Crystal; Space group; System; Method; Result
(112̄3) hexagonal Ta₅N₆ surface; P6₃/mcm, #193; -; r²SCAN; surface energy 2.22 J/m2
cubic La₄InS₃; Pm3̄m, #221; compare: mixture; PBEsol; band gap in PBEsol 0.00 eV
(001) monoclinic Na₂IrTaO₆ surface; P2₁/c, #14; -; r²SCAN; work function 4.05 eV
VBO4; I-4; carriers: holes; PBEsol, with the gap widened to HSE06's; "electronic permittivity with the gap widened to HSE06's 3.2; static permittivity with the gap widened to HSE06's 6.9"
CrNiSb2; P-3m1; -; r²SCAN; magnetic moment 0.00 μB/atom
Cs2W6Br3Cl11; P31c; (10-10) surface; r²SCAN; surface energy 0.09 J/m2
Cs2TeSe2; Cmc21; -; r2SCAN+rVV10; magnetic moment 0.00 μB/atom
trigonal Ge₃NbN₅; P3̄m1, #164; -; r²SCAN; "shear modulus 56 GPa; Young's modulus 139 GPa"